NaSr4B3N6 in Im-3m | DFT (PBEsol) | ρ 3.88 g/cm³ | formation energy ΔEcp relative to the most competing phases -49 meV atom⁻¹ [experiment: density = 3.754 g/cm³ (cubic, calculated from X-ray cell)]
Ga2Te3 (gallium(III) telluride) in P42/mnm | r2SCAN+rVV10 | ρ 5.29 g/cm³ | formation energy ΔEcp relative to the most competing phases 58 meV atom⁻¹ | E_coh 3.04 eV per atom [experiment: Ga2Te3 (F-43m): cohesive energy = 3.04 eV per atom (heats of formation); Ga2Te3 (zinc blende, F-43m): density = 5.57 g/cm³]
In3AsSe6 in P-1 | DD-r2SCANH with spin-orbit coupling | calculated VBM–CBM gap 1.57 eV
NbPdTe5 in Cmcm | r2SCAN+rVV10 | ρ 7.09 g/cm³ | formation energy ΔEcp relative to the most competing phases -11 meV atom⁻¹ | E_coh 3.81 eV per atom | D(EF) 0.25 per eV per atom
MgPtO2(OH)2 in P42/m | r2SCAN meta-GGA | formation energy -1.38 eV per atom
Ni4BeHg2Zn2 in I4/mmm | r2SCAN meta-GGA | volume per atom 13.0 Å³ per atom
Sr2C3 in C2/m | r2SCAN meta-GGA | ρ 4.03 g/cm³ | formation energy ΔEcp relative to the most competing phases -45 meV atom⁻¹ | E_coh 5.46 eV per atom
Mg10Mn3O16 in C2/m | r2SCAN+U | formation energy -2.71 eV per atom
KBa4SiS4 in Pban, neutral S vacancy (VS), under sulfur-rich conditions | r2SCAN meta-GGA | formation energy 4.87 eV
Cd3Te2S in P3m1 | r2SCAN+rVV10 | ρ 5.53 g/cm³ | E_coh 2.56 eV per atom
Ga3Te2S in C2/m | optB86b-vdW | ρ 4.90 g/cm³ | formation energy ΔEcp relative to the most competing phases 26 meV atom⁻¹
(010) CaLa3Co4Al8 surface in Cmcm | RPBE | Ead of N using RPBE -0.95 eV
(0001) Mo2N3 surface in P63/mcm, slab: large | r2SCAN meta-GGA | Ead of H using r²SCAN -2.10 eV
Cd3SbI3 in Cmc21 | r2SCAN+rVV10 | bulk modulus B0 16 GPa
Al2Si34C35O in Pm | r2SCAN meta-GGA | ρ 3.21 g/cm³ | formation energy ΔEcp relative to the most competing phases 27 meV atom⁻¹ | E_coh 6.38 eV per atom
NiPSe in P213 | r2SCAN meta-GGA | ρ 6.06 g/cm³ | formation energy ΔEcp relative to the most competing phases 60 meV atom⁻¹ | E_coh 3.84 eV per atom | D(EF) 0.54 per eV per atom